* La5Ir2(001) slab [C2/c, #15], film thickness 7.3 Å: PBEsol γ_surf 1.0 J m⁻²